r2SCAN+rVV10 gives a shorted FeCAP made of (001)-oriented Pca21 Hf0.5Zr0.5O2 and Mo(110) electrodes (8 cation planes thick, ordered alloy, bcc Mo strained to fit the film, abrupt single-domain model, polarization counted from cubic fluorite, with 1/2 O added for each outermost cation at its top interface, polarized toward the top interface, planes counted from the interface that the polarization points away from) (remark: not checked against measurements) a layer-resolved density of states at E_F for cation layer 1 of 0.10 per eV per cation, a layer-resolved density of states at E_F for cation layer 2 of 0.0063 per eV per cation, a layer-resolved density of states at E_F for cation layer 3 of 0.00032 per eV per cation, a layer-resolved density of states at E_F for cation layer 4 of 2.6e-05 per eV per cation, a layer-resolved density of states at E_F for cation layer 5 of 3.8e-05 per eV per cation and a layer-resolved density of states at E_F for cation layer 6 of 0.00052 per eV per cation.